Calculated properties

compound  space group  case  theory  computed bandgap energy [eV]
Mg2Tl  P-62m  (10-10) surface, 14.1 Å film  r2SCAN  0.00
Ta3WMo8  No. 71  (001)-oriented surface, 14.3 Å thick film  SCAN+rVV10  0.00
SrAu2SnSe2S2  C2  -  BLYP  0.88
BiTeSe4  P2/m  sheet, 2 layers  HSE06+D3(BJ)  0.00